Calculated properties

Crystal  Symmetry  System  Theory  Remark  Enthalpy of formation [eV atom⁻¹]  measured
Ga2 In1 N6 Sc3  C2, monoclinic  -  DFT (PBE)  -  -0.84  -
As1 In6 P3 Sb2  P31m, trigonal  -  PET-OMAD-S+D3(BJ) (machine-learned potential)  -  -0.06  -
ZnSiN2  R3m  -  DFT (PBEsol)  -  -0.62  -
In3AlO6  R3  -  SevenNet-0 (machine-learned potential)  -  -1.91  -
ordered In₀.₄Al₀.₆As  I4̄m2, tetragonal  -  DFT (PBEsol)  -  -0.33  -
AsP  C2  -  PBE+rVV10L  doubtful: it includes the strain energy of another functional's geometry  0.05  -
Br2 Cl1 Cs1 Pb1  P4/mmm, tetragonal  -  MACE-MPA-0 (machine-learned potential)  -  -1.52  -
B2NP  P3m1  -  SCAN  doubtful: it includes the strain energy of another functional's geometry  -0.34  -
polar orthorhombic HfO₂  Pca2₁, orthorhombic  -  optB86b-vdW  doubtful: it includes the strain energy of another functional's geometry  -3.80  HfO2 (monoclinic, P21/c): formation enthalpy -1144.7 kJ/mol (298 K)
Cd1 S1 Se3 Te2 Zn5  Cm, monoclinic  -  PET-OMAD-S (machine-learned potential)  -  -0.56  -
Zn2InAl2GaO8  Cm  -  DFT (PBE)  -  -2.04  -
TaNbP2  Cm  -  PET-OMat-S (machine-learned potential)  -  -0.95  -
Sn3GeSSe7  Pm  sheet, 1 layer  PBE+D3(BJ)  -  -0.23  -
Li2TiMoO6  R3  -  revPBE  doubtful: it includes the strain energy of another functional's geometry  -2.20  -
C1 Ge2 Si1  P3m1, trigonal  -  DFT (PBEsol)  -  0.44  -
TaTiB2  R-3m  -  SevenNet-l3i5 (machine-learned potential)  -  -0.58  -